Simulation summary

When an O vacancy capturing one H in amorphous In-Sn-O (In:Sn = 9:1) (charge +1, H coordinated by 2 In (1.94 Å, 1.96 Å), nearest-neighbour O of H at 2.61 Å) is calculated with r²SCAN (remark: a learned potential made the glass; this method's wavenumbers just missed their lab check), the highest harmonic vibrational frequency of H is 1415 cm-1 and the net Bader charge of H is -0.50 e.
When Hf substituting for one Al atom at a depth of 2.7 Å in Al-terminated γ-TiAl(110) (indices in the basis of the four-atom cell's lattice vectors) is calculated with BEEF-vdW on rescaled rev-vdW-DF2 geometries (remark: the same calculation in rev-vdW-DF2 missed its lab check on pure metals), the energy to replace one aluminum atom with hafnium using the elemental solids as reservoirs is 1.46 eV and the segregation energy E_seg with respect to the same type of site at a depth of 5.5 Å (negative if this site is favoured) is 0.02 eV.
We ran ωB97M-V//ωB97X-D3(BJ) on the gas-phase dissociative electron attachment e⁻ + InMe2(CH2SiMe3) → InMe(CH2SiMe3) + CH3⁻ (remark: not checked against measurements) and found that its 0 K thermochemical limit for the reaction is 2.69 eV.
When magnesium-doped Hf0.5Zr0.5O2 in the polar Pca2_1 phase, Mg on 3.12% of cation sites with compensating V_O on 1.56% of O sites ((111) film, -3% biaxial strain, one Zr16Hf15MgO63 SQS) is calculated with r2SCAN+rVV10, the average AIM (Bader) charge of Mg is 1.77 e, the average AIM (Bader) charge of Hf is 2.72 e, the average AIM (Bader) charge of Zr is 2.68 e and the average AIM (Bader) charge of O is -1.36 e.